When ZnFe2O4 (space group R3m) is calculated with r2SCAN+U, the width of the fully spin-polarized energy window below the VBM is 0.14 eV and the E_CBM(opposite spin) − E_CBM is 0.41 eV.
We ran r2SCAN on the Ca-Zn-Al compound Ca2ZnAl (space group Fm-3m) and found that its R(450 nm) is 64 %, its R(550 nm) is 56 %, its R(633 nm) is 45 % and its R(650 nm) is 45 %.
When LaMg8Al4 (space group I4/mmm) is calculated with r2SCAN, the interband contribution to ε_2 at 0.5 eV is 86, the interband contribution to ε_2 at 0.75 eV is 77, the interband contribution to ε_2 at 1 eV is 54, the interband contribution to ε_2 at 1.25 eV is 49, the interband contribution to ε_2 at 1.5 eV is 41 and the interband contribution to ε_2 at 2 eV is 26.
When Ca5Pd6In (space group Immm) is calculated with r2SCAN, the ρλ along the worst axis is 21.2 ×10⁻¹⁶ Ω m².